According to DFT (PBEsol), YPt3P (space group I4mm) has a lowest q = 0 optical phonon frequency ν$_{opt}$ (minus sign if imaginary) of 93.28 cm^-1, a phonon-induced electrical resistivity parallel to the basal plane at room temperature of 20.85 uOhm cm, an e-ph resistivity at room temperature (I ∥ c) of 23.66 uOhm cm, an electron-phonon coupling constant λ of 0.278 and an electron mean free path at room temperature of 8.500 nm.